Simulation summary

Crystal	Space group	Case	Method	Remark	Result
CdZn4Se5	R3m	(11-20) slab, 8.1 Å film	PET-OMat-S (machine-learned potential)	-	surface energy σ 0.26 J/m2
YNi2Ge2	I4/mmm	(100) surface, 4.1 Å film	LDA	-	E_vac − E_F 4.42 eV
ZnSiN2	P3m1	neutral N vacancy (next to 3 Si and 1 Zn), 36-atom cell	LDA	-	mean outward relaxation of the nearest neighbours around the defect -0.052 Å; max. displacement of host atoms 0.165 Å
TaMoCo6	Amm2	-	PBE	doubtful	total magnetic moment per atom 0.23 μ_B/atom
MgAl2Si2	-	film with its surfaces parallel to the (11-20) planes, about 8 Å thick (on the ordered crystal's own axes), with Sn for the outermost Al	PBE	-	DOS within ~0.2 eV of E_F 0.295 states/eV per atom
1T-PtSe2	P-3m1	-	TPSS	-	DOS within ~0.4 eV of E_F 0.247 states/eV per atom
Cd2HgTe3	I-4m2	neutral vacant Te site (Va_Te) (next to 2 Cd and 2 Hg), 30-atom cell	HSE06@PBE	-	calculated largest energy gap near the Fermi level 1.261 eV; calculated highest occupied to lowest unoccupied eigenvalue gap 1.261 eV
Fe3Co2NiSn6	Cmmm	-	LDA	-	calculated band gap 0.00 eV